Computed values

Compound	Symmetry	Method	D(E) averaged from about 0.4 eV below to about 0.4 eV above EF [states/eV per atom]
InGa2AlP2N2	P2	TPSS	0.083